HfS<sub>2</sub> (P-3m1) with 2.08% V substitution for Hf (3.1×10²⁰ cm⁻³), bulk layered host at its undoped r2SCAN+rVV10 lattice constants, regularly spaced neutral dopants, without spin-orbit effects
functional: TASK on r2SCAN+rVV10 geometries
remark: not checked against measurements
percentage contribution of vanadium to the conduction band minimum (CBM): 2.9 %
exchange splitting of the conduction band minimum (minority minus majority spin): -0.001 eV

V-doped Ge (Fd-3m, 6.8×10²⁰ cm⁻³, 1.56 at.% substitutional V), periodically repeated neutral dopants, lattice constants fixed at the undoped r2SCAN values, no SOC, L-point conduction band edge
functional: LAK on r2SCAN geometries
remark: not checked against measurements
percentage contribution of vanadium to the conduction band minimum (CBM): 0.5 %
exchange splitting of the conduction band minimum (minority minus majority spin): 0.009 eV